{"formula": "Mo1 Ta1 W5", "sg": "Fmm2", "case": "vanadium-for-W substitution (site 1 of 5), dopant: V, 20%", "xc": "HSE06", "density of states within about 0.4 eV of the Fermi level [states/eV per atom]": 0.432}
{"formula": "antiperovskite tetracobalt nitride", "case": "Mg-for-Co substitution (12-fold site), dopant: Mg, 12.5%", "xc": "AM05", "density of states within about 0.4 eV of the Fermi level [states/eV per atom]": 0.941, "spin polarisation near the Fermi level [%]": -50.56, "net spin moment of the cell [μB]": 9.296, "largest spin moment on one atom [μB]": 1.865}
{"formula": "Ti3B4", "sg": "C2/m", "case": "Cd substituting for Ti (7-fold site), 1 in 15", "xc": "r²SCAN-L", "density of states within about 0.4 eV of the Fermi level [states/eV per atom]": 0.373}
{"formula": "Sc3AgAl3Ge2", "sg": "P31m", "case": "neutral Al vacancy, 27-atom cell", "xc": "r²SCAN", "density of states within about 0.4 eV of the Fermi level [states/eV per atom]": 0.463}
{"formula": "Al1 Fe3 Y2", "sg": "R3̄m", "xc": "HSE12", "density of states within about 0.4 eV of the Fermi level [states/eV per atom]": 0.471, "spin polarisation near the Fermi level [%]": -10.58, "largest spin moment on one atom [μB]": 3.167}
{"formula": "P1 S19 Se4 Ta4 W8", "sg": "P1", "xc": "rVV10", "density of states within about 0.4 eV of the Fermi level [states/eV per atom]": 0.434}
{"formula": "Ru5 Y1 Zr4", "sg": "P4/mmm", "case": "Hf-for-Y substitution, 1/4 substitution", "xc": "r²SCAN", "density of states within about 0.4 eV of the Fermi level [states/eV per atom]": 0.271}
{"formula": "Al7 Ca1 Cu2 La2", "sg": "C2/m", "case": "neutral antisite Cu on the La sublattice, 36-atom supercell", "xc": "r²SCAN+rVV10", "density of states within about 0.4 eV of the Fermi level [states/eV per atom]": 0.392}